at 1550 nm, r²SCAN carried to HSE06's gap by Miller's rule predicts that c-boron nitride (wavelength: 1550) has a highest phase-matchable effective SHG coefficient at 1550 nm of 0.00 pm/V, a phase-matched figure of merit d_eff²/n³ at 1550 nm of 0.00 pm²/V², a powder SHG coefficient at 1550 nm of 1.72 pm/V and a NLO coefficient d at 1550 nm for parallel fundamental and second-harmonic polarizations in the optimum orientation of 2.35 pm/V.